{"formula": "gas-phase dissociative ionization e⁻ + Zr(OEt)2 → Zr(OEt)⁺ + OEt + 2 e⁻", "xc": "B2GP-PLYP-D3(BJ)//ωB97X-D3(BJ)", "remark": "not checked against measurements; a ground state's spin is unsure; a structure keeps a stray imaginary mode", "thermochemical threshold energy at 0 K [eV]": 10.78}
{"formula": "transition state of the gas-phase oxidative addition Ir(EtCp) + CH3OH → IrH(CH3O)(EtCp)", "case": "singlet path", "xc": "ωB97X-D3(BJ)", "magnitude of the imaginary frequency [cm-1]": 1105, "total Hirshfeld charge on the first reactant's atoms [e]": 0.01}
{"formula": "As dangling bond (backed by one Al, one Ga and one In) with added Cl near the interface of Al2O3 on As-terminated In0.5Ga0.5As(001)", "case": "0.8 Å into the In0.5Ga0.5As from interface 2, the lower As-terminated (001) face of In0.5Ga0.5As against Al2O3", "xc": "r2SCAN", "remark": "one site in one model; one charge is only metastable; a lower structure may be missing; the passivant doesn't stay bonded at the defect; includes a wider rearrangement of the stack; the defect moves or rebonds away from this site; the same calculation in HSE06 missed its lab check", "transition level above valence band of In0.5Ga0.5As (-1/-2) [eV]": -0.11}
{"formula": "F_O defect in a-In-Zn-O (In/Zn = 1/2)", "case": "at an O site originally bonded to Zn at 1.88 Å, Zn at 1.92 Å, Zn at 1.94 Å, Zn at 2.12 Å, Fermi level at the conduction band minimum, against ½F2 and ½O2", "xc": "r2SCAN", "remark": "a learned potential made the glass; not checked against measurements; one site in one model; in a larger cell the conduction band may take its electrons", "formation energy (charge -1) [eV]": 1.24}
{"formula": "bixbyite Y2O3", "case": "point defect Si_Y, in its lowest form at each charge", "xc": "HSE06", "remark": "the supercell may bias an open shell's anisotropy; not checked against measurements", "lowest principal value of the elastic dipole (positive if it expands the crystal) (charge +2, Fermi level at the valence band top) [eV]": -12.4, "middle principal value of the elastic dipole (positive if it expands the crystal) (charge +2, Fermi level at the valence band top) [eV]": -7.9, "highest principal value of the elastic dipole (positive if it expands the crystal) (charge +2, Fermi level at the valence band top) [eV]": -5.7}
{"formula": "clean (0001) facet of Ru", "case": "bis(ethylcyclopentadienyl)ruthenium adsorbed on a full inhibitor layer of aniline (bound by aniline → C6H6N* + ½ H2; 1.9 per nm²), less one molecule per cell,, 1.57 nm² cell", "xc": "transition-state theory on optB88-vdW//r²SCAN+rVV10", "remark": "not checked against measurements; with estimated vibrations", "Arrhenius activation energy of molecular desorption (250 °C) [eV]": 1.89, "log10 of the rate constant of molecular desorption in s⁻¹ (150 °C)": -4.1, "log10 of the rate constant of molecular desorption in s⁻¹ (250 °C)": 0.3, "log10 of the rate constant of molecular desorption in s⁻¹ (350 °C)": 3.2}
{"formula": "hafnon (HfSiO4)", "case": "point defect H_i, net spin 0 μB at charge +1 and 1 μB at charge 0", "xc": "HISS", "remark": "one charge is never the lowest (negative U)", "mass-weighted displacement ΔQ between the charge states (+1/0) [amu^½ Å]": 3.59, "largest displacement of an atom between the charge states (+1/0) [Å]": 0.72}
{"formula": "In-Zn-O in the amorphous phase (In:Zn at. ratio 2:1)", "case": "In atom (bonded to 6 O at 2.09 to 2.42 Å), defect-free, quenched sample 2", "xc": "r²SCAN with semicore states", "remark": "such values missed their lab check, which had only other elements; a learned potential made the glass", "quadrupole coupling C_Q of ¹¹⁵In [MHz]": 205}
{"formula": "V2N", "sg": "P-31m, trigonal", "case": "W diffusion by exchange with a vacancy, on V's site, paired with a vacancy of V, rich limits set by the pure elements or spontaneous vacancies, ignoring other compounds", "xc": "r2SCAN", "remark": "this method missed its lab check; a lower path may be missing; diffusion in real samples may be far faster", "activation energy of diffusion with equilibrium vacancies (V-rich) [eV]": 5.92, "activation energy of diffusion with equilibrium vacancies (N-rich) [eV]": 4.28}
{"formula": "amorphous indium gallium zinc oxide with an atomic ratio of In:Ga:Zn = 1:2:1", "case": "In atom (with a share of the trapped electrons; neighbours O at 2.12, 2.15, 2.19 and 2.29 Å; nearest metal Ga at 2.53 Å; 1.76 Å from the defect) at an O vacancy holding one H (charge -1; as H on metal; the missing O was bonded to 1 In, 2 Ga and 1 Zn; nearest metals Ga at 1.6 Å, In at 1.8 Å, Ga at 2.1 Å, Zn at 2.6 Å and Zn at 3.6 Å)", "xc": "HSE06 ΔSCF on r²SCAN geometries", "remark": "not checked against measurements; a learned potential made the glass; metals trap two of the electrons, and in HSE06 such forms are almost never as stable as charge +1; without the cell's charged background, about 0.2 eV higher per unit of positive charge", "core-level In 3d binding-energy shift (relative to its element's mean in the defect-free film) [eV]": -0.93}
{"formula": "amorphous Si2N2O network", "case": "reaction Si-O + HCl → Si-Cl + H-O of one molecule with one Si-O bond, at one 1.63 Å bond picked for a low transition state and for a low product, with the attacked Si bonded to 3 O and 1 N, and the leaving O to 2 Si at an angle of 120° to the bond", "xc": "r²SCAN+rVV10", "remark": "this method missed its lab check on reaction energies; a learned potential made the glass; the attacked bond doesn't fully break", "free energy of reaction (each gas at 1 bar, 25 °C) [eV]": 0.27, "free energy of reaction (each gas at 1 bar, 400 °C) [eV]": 0.88, "free energy of reaction (each gas at 1 bar, 900 °C) [eV]": 1.66}
{"formula": "orthorhombic Hf0.5Zr0.5O2 between W(001) electrodes with 6.0 more O per nm²", "case": "W atom (bonded to 1 O at 1.85 Å and 7 W at 2.62 to 3.23 Å; 3.1 Å from the defect's centre; in the electrode's outer plane that the polarization points away from) at F on O's site (1.9 Å into the orthorhombic Hf0.5Zr0.5O2 from the electrode's outer plane that the polarization points away from) in a stack", "xc": "PBEsol ΔSCF on r²SCAN geometries", "remark": "atoms' shifts narrowly missed their lab check; one small model of the interface; the stack has a lower, rebuilt form", "core-level W 4f binding-energy shift (relative to the same atom without the defect) [eV]": -0.24, "initial-state part of the W 4f shift (relative to the same atom without the defect) [eV]": -0.23, "final-state (screening) part of the W 4f shift (relative to the same atom without the defect) [eV]": -0.01}
{"formula": "interstitial H in a non-crystalline In-Ga-Zn mixed oxide (In:Ga:Zn = 5:1:6 by moles of metal)", "case": "162-atom sample no. 1, Fermi level at the conduction band minimum, against ½H2", "xc": "DD-PBE0", "remark": "a learned potential made the glass; not checked against measurements", "formation energy at the most stable site (charge +1) [eV]": -0.94, "formation energy at the most stable site (charge -1, counting only the hydride at -1) [eV]": 0.72}
{"formula": "monoclinic HfO2", "sg": "P21/c", "case": "Fe on Hf's site, net spin 4 μB at charge 0 and 5 μB at charge -1", "xc": "r2SCAN", "remark": "the spin is unsure; from an extrapolated curve; such barriers missed their lab check, and real ones can be far lower", "Marcus capture barrier (electron capture at charge 0) [eV]": 2.37}
{"formula": "2H polytype of MoSe2 (P63/mmc) with tantalum replacing 12.5% of the molybdenum (2.0×10²¹ dopant atoms per cm³)", "case": "bulk layered crystal, periodic array of neutral dopants, at the undoped r2SCAN+rVV10 lattice, no spin-orbit coupling", "xc": "TASK on r²SCAN+rVV10 geometries", "remark": "not checked against measurements", "energy of the conduction valley at 0.25 of the way from K to H relative to the band edge (undoped host) [eV]": 0.032, "change on doping in the energy of the conduction valley at 0.25 of the way from K to H relative to the band edge [eV]": 0.040, "depth of the valence valley at K below the valence band edge (undoped host) [eV]": 0.330, "change on doping in the depth of the valence valley at K below the valence band edge [eV]": 0.055}
{"formula": "quartz (SiO2)", "sg": "P3221, trigonal", "case": "point defect Au_Si, charge -1", "xc": "r2SCAN", "Bader charge of O (one atom 1.0 Å from the defect's centre) [e]": -1.31, "Bader charge of Si (one atom 2.1 Å from the defect's centre) [e]": 3.20, "Bader charge of O (mean over 2 atoms 2.3 Å from the defect's centre) [e]": -1.30, "Bader charge of O (one atom 2.8 Å from the defect's centre) [e]": -1.62, "Bader charge of O (one atom 2.9 Å from the defect's centre) [e]": -1.33, "Bader charge of O (mean over 2 atoms 3.1 Å from the defect's centre) [e]": -1.62}